DFT results

| compound | space group | functional | G [GPa] | Young's modulus (Y) [GPa] |
|---|---|---|---|---|
| MgMn₄S₅ | I4/mmm, #139 | r²SCAN | 49 | 124 |
| Sb4As2Te3 | C2 | r²SCAN+D4 | 24 | 59 |
| ordered Ga₀.₂Al₀.₈As | Cmc2₁, #36 | r²SCAN+rVV10 | 44 | 111 |
| Ni₃In₂Ga | P-6m2, #187 | GGA-PBEsol | 60 | 156 |
| PdPt₃Se₄ | P4₂/m, #84 | r²SCAN | 36 | 99 |
| MgIn₂As₂Se₂S₂ | P-3m1, #164 | r²SCAN+rVV10 | 18 | 45 |
| Ba6CoSc2Ta3O18 | R-3m | r²SCAN+rVV10 | 73 | 188 |
| Au₃Sn₂ | R-3m, #166 | r²SCAN+rVV10 | 15 | 42 |